[DFT-HSE06] CsRb2CaCl5 (Immm): calculated minimum direct band gap = 6.06 eV, calculated Eg^SOC = 6.06 eV
[DFT-HSE06] monoclinic Zn2K2Si8O19 (C2): calculated minimum direct band gap = 6.36 eV, calculated Eg^SOC = 6.21 eV